Formula; Symmetry; Case; Theory; Remark; Result
monoclinic ZrO2; P21/c; Ti on Zr's site, net spin 0 μB at charge 0 and 1 μB at charge -1; r²SCAN; such energies were too low in their lab check; vertical photoionization energy (electron release from charge -1) 1.69 eV
alpha-Al₂O₃; -; tellurium atom occupying an oxygen lattice site, spin magnetic moments of 1 and 0 μB in charge states -1 and -2, respectively; DD-r2SCAN; "one charge is never the lowest (negative U); such values missed their lab check"; "vertical photoionization energy (electron release from charge -2) 3.10 eV; vertical emission energy if radiative (hole capture at charge -2) 7.05 eV"
bixbyite In₂O₃; -; tellurium atom occupying an oxygen lattice site, spin magnetic moments of 0 and 1 μB in charge states +4 and +3, respectively; HSE06; "it has rearranged away from the named sites; one charge is never the lowest (negative U); such energies were too low in their lab check"; vertical photoionization energy (electron release from charge +3) 1.80 eV
wurtzite BeO; P6₃mc; oxygen vacancy, spin magnetic moments of 0 and 1 μB in charge states -2 and -3, respectively; r²SCAN; "a lower electronic state was found; one charge is never the lowest (negative U); such energies were too low in their lab check"; "vertical photoionization energy (electron release from charge -3) 2.72 eV; vertical emission energy if radiative (hole capture at charge -3) 5.84 eV"
hexagonal La₂O₃; P-3m1; chromium atom occupying a lanthanum lattice site, N↑ − N↓ equivalent to 4 μB at q = -1 and 5 μB at q = -2, higher-lying local minimum at q = -1; HSE06; "one charge is never the lowest (negative U); the spin is unsure; such energies were too low in their lab check"; vertical photoionization energy (electron release from charge -2) 2.43 eV
4H-SiC; P6₃mc; silicon-on-carbon antisite defect complexed with interstitial oxygen, at the h site of C, total magnetic moment 1 μ_B for q = -1 and 0 μ_B for q = -2; HSE06; "one charge is never the lowest (negative U); such energies were too low in their lab check"; "vertical photoionization energy (electron release from charge -2) 1.53 eV; vertical emission energy if radiative (hole capture at charge -2) 1.61 eV; vertical photoionization energy (hole release from charge -1) 3.09 eV"
monoclinic HfO₂; P2₁/c; sulfur atom occupying an oxygen lattice site complexed with an oxygen vacancy, first O site 3-coordinate by Hf, mean 2.08 Å, second O site 3-coordinate by Hf, mean 2.08 Å, spin-only moments 1 μB (charge +3) and 0 μB (charge +2), charge +3 in a higher-lying local minimum; HISS; "it has rearranged away from the named sites; one charge is never the lowest (negative U); the host also self-traps holes; such values missed their lab check"; vertical photoionization energy (hole release from charge +3) 2.51 eV
β-Si3N4; P63/m; C on Si's site, net spin 0 μB at charge -2 and 1 μB at charge -3; HSE06; "one charge is never the lowest (negative U); such energies were too low in their lab check"; "vertical photoionization energy (electron release from charge -3) 2.11 eV; vertical emission energy if radiative (hole capture at charge -3) 3.65 eV"